First-principles data

With PBEsol, we obtain for GeSi2O6 (space group C2) (+3% biaxial strain in the (001) plane) (remark: doubtful) a longest distance from O to its first shell of neighbours of 1.760 Å.
Calculations on LaTiNO2 (space group Pmma, no. 51) (at 5 GPa) with r²SCAN yield a longest distance from O to its first shell of neighbours of 2.056 Å and a change in volume of -2.431 %.